Computed values

Task: estimate the r2SCAN+U result for TlBiMoO6 (Cm).
Answer: formation energy per atom -1.5 eV per atom

Q: What does r²SCAN give for BaPdZn (P63/mmc)?
A: The formation energy per atom is -0.5 eV per atom.

Task: estimate the r²SCAN result for KSrVO4 (Pnma).
Answer: formation energy per atom -2.9 eV per atom

Q: What does r²SCAN give for ThCo2GaGe (P4/nmm)?
A: The formation energy per atom is -0.5 eV per atom.

Task: estimate the r²SCAN result for LaIrSi3 (I4mm).
Answer: formation energy per atom -0.9 eV per atom

Q: What does r2SCAN+D4 give for ThOS (P4/nmm)?
A: The formation energy per atom is -3.4 eV per atom.

Q: What does optB86b-vdW give for TlGaF6 (R-3)?
A: The formation energy per atom is -2.3 eV per atom.

Q: What does r²SCAN give for PdBi2 (P-3m1)?
A: The formation energy per atom is -0.1 eV per atom.

Task: estimate the r²SCAN result for Zr5Ge3 (P63/mcm).
Answer: formation energy per atom -0.9 eV per atom

Q: What does r2SCAN+rVV10 give for CuFe2S6 (P21/c)?
A: The formation energy per atom is -0.4 eV per atom.

Q: What does r²SCAN give for BiHg2F7 (Cc)?
A: The formation energy per atom is -2.0 eV per atom.

Task: estimate the r2SCAN+rVV10 result for Tl2Zn3Ga4S12 (I-4).
Answer: formation energy per atom -0.7 eV per atom